Computed values

| Formula | Space group | Method | Result |
|---|---|---|---|
| orthorhombic Cs2 F1 I3 V1 | Immm, no. 71 | PBEsol | magnetic moment 0.43 μB/atom |
| trigonal Ca1 Ga1 O1 P1 | P3m1, no. 156 | PBEsol | cell volume per atom 17.5 Å3/atom |
| trigonal Cd1 Hg1 Se2 | P3m1, no. 156 | Stillinger-Weber (force field) | cell volume per atom 27.9 Å3/atom |
| monoclinic Ag2 Ge1 Mg1 S1 Se3 | Cm, no. 8 | MACE-MPA-0 (machine-learned potential) | VRH shear modulus G 12.13 GPa; Young's modulus (Voigt–Reuss–Hill average) 33.37 GPa; Poisson's ratio from the Hill-averaged bulk and shear moduli 0.376; polycrystalline longitudinal sound velocity 3.614 km/s; shear sound speed (polycrystalline) 1.611 km/s; elastic Debye temperature θD 183.1 K |